DFT results

Within GW (G0W0 from HSE06), KInC$_{2}$O$_{6}$ (R$\bar{3}$, #148) (+1.6% biaxial strain in the (0001) plane, other dimensions held) is found to have a theoretical E$_{g}$ (direct) of 7.581 eV.
chalcopyrite ZnSnP2 (I-42d) (+1.6% biaxial strain in the (100) plane) was studied in HSE06, where its theoretical E$_{g}$ (direct) equals 1.470 eV. In the lab, unstrained ZnSnP2 (chalcopyrite, I-42d) shows a band gap of 1.6 eV (direct, approximate value).